First-principles data

Crystal  Space group  Functional  Remark  Result
Sr₂ScO₃  #71  r2SCAN  -  first-step magnesium uptake by weight of starting material 9.1 %
CaSc₂Te₄  #62  DD-RSH-CAM with spin-orbit coupling  -  calculated DD-RSH-CAM E_g(min. direct) − E_g(fundamental) 0.00 eV
CuBr (110)/Ca₃SiO (100) interface  -  r2SCAN+rVV10 with HSE06 band edges  -  valence band discontinuity ΔE_v (positive if higher in the film) -1.15 eV; conduction band discontinuity ΔE_c (positive if higher in the film) 0.481 eV
MoP₂ (010)/TiO₂ (101) (I4₁/amd)  -  r2SCAN+rVV10  this method failed a lab check: work of separation  work of separation W_sep 0.471 J/m^2
Ag (110)/Ba₃P₄ (010)  -  r2SCAN+rVV10  -  shortest distance across the interface 2.45 Å; interface dipole 1.59 eV
RbLuO₂ (10-14)/InP (110)  -  r2SCAN+rVV10  -  work of separation W_sep 0.547 J/m^2; shortest distance across the interface 2.13 Å; interface dipole -1.99 eV
Cu₂GeTe₃ (010)/GaAs (100)  -  r2SCAN+rVV10  -  shortest distance across the interface 2.35 Å
2D heterostructure MgI₂/PtSeS  -  r2SCAN+rVV10 with HSE06 band edges  -  conduction band discontinuity ΔE_c (positive if higher in the top layer) 2.06 eV
TaS₂ (0001)/Pt (111)  -  r2SCAN+rVV10  -  work of separation W_sep 1.58 J/m^2; shortest distance across the interface 2.26 Å; Φ(film) − Φ(substrate) 0.282 eV
PtSTe on HfSSe  -  HSE06 with r2SCAN's spin-orbit shift  -  calculated band gap of the bottom layer 1.41 eV; calculated band gap of the top layer 1.23 eV
ZrW₂ (111)/Ge₂Sb₂Te₅ (0001)  -  r2SCAN+rVV10 with HSE06 band edges  this method failed a lab check: a barrier's change between two metals on one substrate  barrier height Φ_Bn 0.0494 eV; barrier height Φ_Bp 0.283 eV
Y₅Tl₂Al₂  #64  r2SCAN  -  first-step magnesium uptake by weight of starting material 8.0 %